DFT results

Ba₄MgAl (space group P4/mmm, no. 123) / HISS (remark: without LO-TO splitting) / highest Γ-point phonon frequency: 165 1/cm
Sr2PtH4 (space group I4/mmm), +2% biaxial strain in the (001) plane, other dimensions held / DFT (PBEsol) (remark: without LO-TO splitting) / highest Γ-point phonon frequency: 1994 1/cm